According to DFT-PBEsol, the (11-20) rhombohedral Bi surface (9.1 Å film) (remark: doubtful) has a DOS within ~0.2 eV of E_F of 0.261 states/eV per atom.